compound; symmetry; system; method; remark; result
BF₃ on the (0001) surface of θ-TaN with a full NH layer in the positions of the next N; -; undissociated, 1.12 molecules/nm²; r2SCAN+rVV10; "an idealized termination; a bond of the surface opens"; "shortest bond from adsorbate B to surface N 1.54 Å; shortest hydrogen bond (N-H···F, from the surface's H to the acceptor) 1.66 Å; largest change in B-F bond length on adsorption 0.128 Å"
c-Si; -; (Ge_{Si} + Zn_{Si}) complex, charge -1, spin 1/2, about Cs symmetry, nucleus: Si with 3 Si at 2.33 to 2.36 Å and 1 Zn at 2.35 Å, 3.88 Å from the atom with the most spin, mean of 2 alike; DD-PBE0 on HSE06 geometries; "sensitive to the k-mesh; the isotropic part lacks core polarization"; "isotropic ²⁹Si hyperfine coupling a -8.96 MHz; axial ²⁹Si hyperfine coupling b (A∥ = a + 2b) -4.03 MHz"
MoH(CO)₃(a) → MoH(CO)₂(a) + CO(a) on the molybdenum (110) surface; -; -; rev-vdW-DF2; this method missed its lab check; activation barrier from the adsorbed reactant 0.19 eV
alpha-YC₂; -; cell and coordinates from the r²SCAN meta-GGA; LAK; -; "product ρλ of resistivity and mean free path (constant mean free path, along a) 12.7 ×10⁻¹⁶ Ω m²; product ρλ of resistivity and mean free path (constant mean free path, along c) 8.10 ×10⁻¹⁶ Ω m²; product ρλ of resistivity and mean free path (constant mean free path, from the conductivity's mean over directions) 10.7 ×10⁻¹⁶ Ω m²"
amorphous indium gallium zinc oxide with an atomic ratio of In:Ga:Zn = 3:1:1; -; "O atom (bonded to 3 In and 1 Ga; 3.34 Å from the defect) at interstitial H (charge -1; as H on metal; nearest metals Zn at 1.7 Å, In at 1.9 Å, In at 3.0 Å, In at 3.3 Å and Ga at 3.4 Å)"; r²SCAN; "not checked against measurements; a learned potential made the glass; usually not the lowest form at this charge; without the cell's charged background, about 0.2 eV higher per unit of positive charge; with the core hole its sign may differ"; "initial-state O 1s binding-energy shift (relative to its element's mean in the defect-free film) 0.66 eV; initial-state O 1s binding-energy shift (relative to the same atom without the defect) -0.22 eV"
gas-phase dissociative electron attachment e⁻ + IrMeF3 → IrMeF2⁻ + F; -; -; PBE0-D3(BJ)//ωB97X-D3(BJ); "not checked against measurements; a ground state's spin is unsure"; thermochemical threshold energy at 0 K 0.67 eV
bare Cu(111); -; "tetrakis(dimethylamido)hafnium adsorbed on a full inhibitor layer of HCOOH (bound by HCOOH → CHO2* + ½ H2; 6.7 per nm²), 1.48 nm² cell"; r2SCAN+rVV10; not checked against measurements; molecular adsorption energy (negative if bound) -0.90 eV
InGaZnO₄ (amorphous, quench rate = 3 K/ps); -; "O atom (bonded to 1 In, 1 Ga and 1 Zn; to 2 In, 1 Ga and 1 Zn without the defect; 1.84 Å from the defect) at interstitial H (charge -1; as a hydroxyl; nearest metals Zn at 2.3 Å, Ga at 2.3 Å, In at 2.5 Å, Ga at 2.8 Å and In at 2.8 Å)"; r²SCAN; "such values missed their lab check; a learned potential made the glass; it may ionize in a larger cell; metals trap two of the electrons, and in HSE06 such forms are almost never as stable as charge +1"; "quadrupole coupling C_Q of ¹⁷O 3.45 MHz; field-gradient asymmetry η 0.46"
Ru(0001) surface with a 1/4 ML p(2×2) oxygen adlayer in hcp hollow sites; -; Cl atom (bonded to 3 Ru of the surface) of the adsorbed product of the step HfCl4 → HfCl3* + Cl*, coverage 0.99 × 10¹⁴ cm⁻²; PBEsol ΔSCF on r2SCAN+rVV10 geometries; "its lab check passed, but had no case like this; the product may have lower forms"; core-level Cl 2p3/2 binding energy (from the Fermi level, calibrated to one measured line) 198.64 eV
OH adsorbed on bare rutile SnO2(110); -; coverage 0.78 per nm², intact; r2SCAN+rVV10; -; "net Bader charge on the adsorbate -0.38 e; vacuum level shift on adsorption -0.18 eV; magnitude of the adsorbate's Hirshfeld spin moment 0.38 μB"
crystalline Ga₂Br₆; -; molecular crystal, space group P21/c, Z = 2 in the primitive cell; r2SCAN-D4//rev-vdW-DF2; "the same calculation in rev-vdW-DF2 missed its lab check on differences between like compounds; melting and decomposition are ignored; a very soft mode may overstate the entropy and pressure"; "log10 of the vapor pressure in Pa (25 °C) 0.9; log10 of the vapor pressure in Pa (50 °C) 2.1; log10 of the vapor pressure in Pa (100 °C) 3.9; log10 of the vapor pressure in Pa (150 °C) 5.3; sublimation temperature at a vapor pressure of 1 Torr 324 K"
amorphous indium gallium zinc oxide with an atomic ratio of In:Ga:Zn = 2:1:1; -; In atom (bonded to 6 O at 2.11 to 2.28 Å), pristine, quenched model 1; r2SCAN with semicore states; "such values missed their lab check, which had only other elements; a learned potential made the glass"; quadrupole coupling C_Q of ¹¹⁵In 236 MHz
Pt; Fm3̄m, cubic; cleavage through a sheet of Si on Pt sites in the (111) plane, 1 Si per 4 primitive in-plane unit cells (planar density 3.72 × 10¹⁴ cm⁻²), electrically neutral cell, fracture plane between layers initially 2.27 Å apart; r2SCAN+rVV10 on r2SCAN geometries; not checked against measurements; relaxed work of separation (both faces together) 3.75 J/m²
2H-MoS₂; -; point defect Hᵢ, 2H polytype, at the measured lattice, charge -1, Cs symmetry, local vibrational mode: the 3rd highest of 3, a bend or wag of H across its bond to S; r²SCAN; -; isotope shift of the harmonic wavenumber (³⁴S in place of ³²S at an S 1.43 Å from the defect's H) -0.4 cm-1
Zn–Cs pair (neutral atoms, isolated); -; classical trajectories on the repulsive branch of the lowest potential curve found, Zn impinging on stationary Cs, laboratory impact energy; scalar-relativistic r2SCAN; not checked against measurements; "nuclear stopping cross section (at 149 eV) 308 eV Å²; nuclear stopping cross section (at 448 eV) 575 eV Å²; nuclear stopping cross section (at 1492 eV) 1080 eV Å²; nuclear stopping cross section (at 4476 eV) 1700 eV Å²"
decomposition of chemisorbed or physisorbed CH₂NH to surface-bound CHNH and H on Al/Ir-terminated IrAl(110); -; -; rev-vdW-DF2; not checked against measurements; reaction energy (each species adsorbed separately) -0.30 eV